Calculated properties

- europium disilicide [P6/mmm], Eu-151 Moessbauer spectrometry: DFT-r2SCAN Eu Mössbauer isomer shift with respect to EuF₃ -8.3 mm/s, electric quadrupole interaction parameter eQV_zz for europium 3.76 mm/s, europium electric field gradient (V_zz) 2.99 ×10²¹ V/m², europium electric field gradient (EFG) asymmetry parameter 0.16
- Ag₃EuP₂S₈ [C2/c], Eu-151 Moessbauer spectrometry: DFT-r2SCAN Eu Mössbauer isomer shift with respect to EuF₃ -6.2 mm/s
- PbEuF7 [P21], 151Eu Mössbauer spectrum: DFT-r2SCAN Eu Mössbauer isomer shift with respect to EuF₃ 1.9 mm/s
- V₂TiEuO₈ [C2], Eu-151 Moessbauer spectrometry: DFT-r2SCAN Eu Mössbauer isomer shift with respect to EuF₃ -9.8 mm/s, electric quadrupole interaction parameter eQV_zz for europium 21.05 mm/s, europium electric field gradient (V_zz) 16.7 ×10²¹ V/m², europium electric field gradient (EFG) asymmetry parameter 0.92
- Eu₂P₃O₁₀ [Cm], Eu-151 Moessbauer spectrometry: DFT-r2SCAN Eu Mössbauer isomer shift with respect to EuF₃ -6.9 mm/s
- CaCu5-type Cu₅Eu, Eu-151 Moessbauer spectrometry: DFT-r2SCAN Eu Mössbauer isomer shift with respect to EuF₃ -5.4 mm/s, electric quadrupole interaction parameter eQV_zz for europium 13.47 mm/s, europium electric field gradient (V_zz) 10.7 ×10²¹ V/m², europium electric field gradient (EFG) asymmetry parameter 0.00
- Eu₂Sr₂P₂O [I4/mmm], Eu-151 Moessbauer spectrometry: r2SCAN+rVV10 Eu Mössbauer isomer shift with respect to EuF₃ -8.2 mm/s, electric quadrupole interaction parameter eQV_zz for europium -35.09 mm/s, europium electric field gradient (V_zz) -27.9 ×10²¹ V/m², europium electric field gradient (EFG) asymmetry parameter 0.04
- LiEu2(CN2)Br3 [Fd-3m], 151Eu Mössbauer spectrum: DFT-r2SCAN Eu Mössbauer isomer shift with respect to EuF₃ -13.6 mm/s, electric quadrupole interaction parameter eQV_zz for europium -15.32 mm/s, europium electric field gradient (V_zz) -12.2 ×10²¹ V/m², europium electric field gradient (EFG) asymmetry parameter 0.00
- EuBa₂B₆O₁₂ [R3̄], Eu-151 Moessbauer spectrometry: DFT-r2SCAN Eu Mössbauer isomer shift with respect to EuF₃ -13.6 mm/s, electric quadrupole interaction parameter eQV_zz for europium -22.40 mm/s, europium electric field gradient (V_zz) -17.8 ×10²¹ V/m², europium electric field gradient (EFG) asymmetry parameter 0.00
- EuGa₃B₄O₁₂ [C2], Eu-151 Moessbauer spectrometry: DFT-r2SCAN Eu Mössbauer isomer shift with respect to EuF₃ 0.8 mm/s
- BaEuH2Br2 [P4mm], 151Eu Mössbauer spectrum: DFT-r2SCAN Eu Mössbauer isomer shift with respect to EuF₃ -13.9 mm/s, electric quadrupole interaction parameter eQV_zz for europium 5.85 mm/s, europium electric field gradient (V_zz) 4.65 ×10²¹ V/m², europium electric field gradient (EFG) asymmetry parameter 0.00
- EuSnBr4 [R-3m], 151Eu Mössbauer spectrum: r2SCAN+rVV10 Eu Mössbauer isomer shift with respect to EuF₃ -13.2 mm/s, electric quadrupole interaction parameter eQV_zz for europium 4.90 mm/s, europium electric field gradient (V_zz) 3.90 ×10²¹ V/m², europium electric field gradient (EFG) asymmetry parameter 0.00
- Al₉NiEu [P6₃/mmc], Eu-151 Moessbauer spectrometry: DFT-r2SCAN Eu Mössbauer isomer shift with respect to EuF₃ -9.3 mm/s, electric quadrupole interaction parameter eQV_zz for europium -5.61 mm/s, europium electric field gradient (V_zz) -4.47 ×10²¹ V/m², europium electric field gradient (EFG) asymmetry parameter 0.00
- C₆H₁₀EuN₃O₁₁P₂ [C2/c], Eu-151 Moessbauer spectrometry: r2SCAN+rVV10 Eu Mössbauer isomer shift with respect to EuF₃ 1.3 mm/s
- LiEu₂CN₂I₃ [Fd3̄m], Eu-151 Moessbauer spectrometry: DFT-r2SCAN Eu Mössbauer isomer shift with respect to EuF₃ -13.8 mm/s, electric quadrupole interaction parameter eQV_zz for europium -8.02 mm/s, europium electric field gradient (V_zz) -6.38 ×10²¹ V/m², europium electric field gradient (EFG) asymmetry parameter 0.00
- EuK₂P₄O₁₂ [I4̄], Eu-151 Moessbauer spectrometry: DFT-r2SCAN Eu Mössbauer isomer shift with respect to EuF₃ -14.7 mm/s, electric quadrupole interaction parameter eQV_zz for europium 0.75 mm/s, europium electric field gradient (V_zz) 0.60 ×10²¹ V/m², europium electric field gradient (EFG) asymmetry parameter 0.00
- elpasolite EuKCs₂F₆, Eu-151 Moessbauer spectrometry: DFT-r2SCAN Eu Mössbauer isomer shift with respect to EuF₃ 2.5 mm/s
- KEuPO4 [Pnma], 151Eu Mössbauer spectrum: DFT-r2SCAN Eu Mössbauer isomer shift with respect to EuF₃ -14.8 mm/s, electric quadrupole interaction parameter eQV_zz for europium -13.56 mm/s, europium electric field gradient (V_zz) -10.8 ×10²¹ V/m², europium electric field gradient (EFG) asymmetry parameter 0.87
- NpEuO₃ [Pnma], Eu-151 Moessbauer spectrometry: DFT-r2SCAN Eu Mössbauer isomer shift with respect to EuF₃ -10.6 mm/s, electric quadrupole interaction parameter eQV_zz for europium -18.12 mm/s, europium electric field gradient (V_zz) -14.4 ×10²¹ V/m², europium electric field gradient (EFG) asymmetry parameter 0.69
- TlEuC₂O₆ [C2/c], Eu-151 Moessbauer spectrometry: DFT-r2SCAN Eu Mössbauer isomer shift with respect to EuF₃ -0.3 mm/s
- EuHgSn [P63mc], 151Eu Mössbauer spectrum: DFT-r2SCAN Eu Mössbauer isomer shift with respect to EuF₃ -10.8 mm/s, electric quadrupole interaction parameter eQV_zz for europium 1.47 mm/s, europium electric field gradient (V_zz) 1.17 ×10²¹ V/m², europium electric field gradient (EFG) asymmetry parameter 0.00
- SrEuCN₂I₂ [Cm], Eu-151 Moessbauer spectrometry: DFT-r2SCAN Eu Mössbauer isomer shift with respect to EuF₃ -13.3 mm/s, electric quadrupole interaction parameter eQV_zz for europium 9.85 mm/s, europium electric field gradient (V_zz) 7.84 ×10²¹ V/m², europium electric field gradient (EFG) asymmetry parameter 0.72
- TaYbEu₂O₆ [C2/m], Eu-151 Moessbauer spectrometry: DFT-r2SCAN Eu Mössbauer isomer shift with respect to EuF₃ -10.5 mm/s, electric quadrupole interaction parameter eQV_zz for europium -17.19 mm/s, europium electric field gradient (V_zz) -13.7 ×10²¹ V/m², europium electric field gradient (EFG) asymmetry parameter 0.62
- Tl₂EuSr [P4/mmm], Eu-151 Moessbauer spectrometry: DFT-r2SCAN Eu Mössbauer isomer shift with respect to EuF₃ -8.6 mm/s, electric quadrupole interaction parameter eQV_zz for europium 3.03 mm/s, europium electric field gradient (V_zz) 2.41 ×10²¹ V/m², europium electric field gradient (EFG) asymmetry parameter 0.12